First-principles data

Calculations on Hf2Mn3Nb in P63/mmc with r2SCAN meta-GGA yield a computed band gap of 0.00 eV. With strained cells' levels (r²SCAN, without spin-orbit coupling), we obtain for RhScTe in F-43m (temperature: 600, bands: hse06, carriers: holes, doping: 19) a deformation potential E_def of the valence band of 1.6 eV.